DFT results

At the r²SCAN+rVV10 level, one oxygen atom on free-standing monolayer hexagonal BN with a four-atom pore made by removing one N and its three neighbours (remark: barely checked against measurements; bonds of the sheet break open) shows an adsorption energy vs ½ O2 at the lowest-energy site of -2.52 eV and an energy relative to an adatom on the pristine sheet, at its deepest site of -3.78 eV.